- LuAgMg2S4 [Cmmm]: r2SCAN meta-GGA magnetic moment per atom 0.00 μ_B/atom
- AlMoO4 [C2/m]: HSE06 hybrid DFT magnetic moment per atom 0.00 μ_B/atom
- Fe3Ge [Pm-3m]: r2SCAN meta-GGA magnetic moment per atom 1.95 μ_B/atom; vs measured: saturation moment per atom = 1.65 μB (cubic L1_2 (ε1), 0 K)
- FePd3 [R-3m]: r2SCAN meta-GGA magnetic moment per atom 1.09 μ_B/atom; vs measured: FePd3 (Cu3Au type, Pm-3m): saturation moment per atom = 1.06 μB (300 K)
- Zr8Al4C11 [R-3m]: r2SCAN meta-GGA magnetic moment per atom 0.00 μ_B/atom
- Zr8S13Cl [R3]: r2SCAN meta-GGA magnetic moment per atom 0.00 μ_B/atom
- tetragonal PdO [P42/mmc]: r2SCAN meta-GGA magnetic moment per atom 0.00 μ_B/atom
- TaVPt4 [Pmmm]: r2SCAN meta-GGA magnetic moment per atom 0.00 μ_B/atom
- BeO [F-43m]: r2SCAN meta-GGA magnetic moment per atom 0.00 μ_B/atom
- Cs3RbPb2Si2 [I-4c2]: HSE06 hybrid DFT magnetic moment per atom 0.00 μ_B/atom
- Cs2NaInBi2 [Ibam]: r2SCAN+rVV10 magnetic moment per atom 0.00 μ_B/atom
- Mg7BeSi16O40 [P2]: r2SCAN meta-GGA magnetic moment per atom 0.00 μ_B/atom
- Cs2TeO3 [P-3]: r2SCAN meta-GGA magnetic moment per atom 0.00 μ_B/atom
- W3Sb [Pm-3n]: r2SCAN+rVV10 magnetic moment per atom 0.00 μ_B/atom
- In2SiSe [I-42d]: HSE06 hybrid DFT magnetic moment per atom 0.00 μ_B/atom
- Hg3IrO6 [R-3]: r2SCAN meta-GGA magnetic moment per atom 0.00 μ_B/atom
- CaFeO3 [P2_1/m]: r2SCAN meta-GGA magnetic moment per atom 0.00 μ_B/atom
- Cu3VO6 [Cmc21]: r2SCAN+U magnetic moment per atom 0.00 μ_B/atom
- LiAuTl [P6_3/mmc]: r2SCAN meta-GGA magnetic moment per atom 0.00 μ_B/atom
- CdGe2O2N2 [R-3m]: HSE06+D3 magnetic moment per atom 0.00 μ_B/atom
- Pd5Au2O8 [P2_1/c]: r2SCAN meta-GGA magnetic moment per atom 0.00 μ_B/atom
- PbBiO2Cl [Pnma]: r2SCAN+rVV10 magnetic moment per atom 0.00 μ_B/atom
- Mn2Ti3GeO12 [Cmm2]: r2SCAN+U magnetic moment per atom 0.00 μ_B/atom
- Cd3Ga2As2Se2S [Cm]: r2SCAN meta-GGA magnetic moment per atom 0.00 μ_B/atom
- TeO2 [Fm-3m]: HSE06 hybrid DFT magnetic moment per atom 0.00 μ_B/atom
- Sc2PS [R-3m]: DFT (PBEsol) magnetic moment per atom 0.00 μ_B/atom
- InGaAl2Bi3As [Cm]: r2SCAN meta-GGA magnetic moment per atom 0.00 μ_B/atom
- HfIr6InB [F-43m]: r2SCAN meta-GGA magnetic moment per atom 0.00 μ_B/atom
- YScBe2B2 [P-3m1]: r2SCAN meta-GGA magnetic moment per atom 0.00 μ_B/atom
- PHF4 [P2_12_12_1]: r2SCAN+rVV10 magnetic moment per atom 0.00 μ_B/atom
- CoNiBe2 [Fm-3m]: r2SCAN meta-GGA magnetic moment per atom 0.00 μ_B/atom
- HgAu2O4 [I41/a]: r2SCAN+rVV10 magnetic moment per atom 0.00 μ_B/atom